[r2SCAN+U shifted to the HSE06 gap] FeAs3O9 (Cc): direct optical absorption onset E_onset at 1 μm⁻¹ = 4.30 eV, computed blueshift of the absorption onset from the bandgap = 0.11 eV, direct optical absorption onset E_onset at 10 μm⁻¹ = 4.76 eV, optical absorption coefficient for vertical transitions at a wavelength of 589 nm = 0.00 per μm, theoretical maximum power conversion efficiency of a 0.5 μm thick solar cell from direct absorption = 0.0 %
[DFT (r2SCAN)] Sr3Au4Al2 (C2/m, #12): reflectivity (450 nm) = 54 %, reflectivity (550 nm) = 58 %, reflectivity (633 nm) = 59 %, reflectivity (650 nm) = 60 %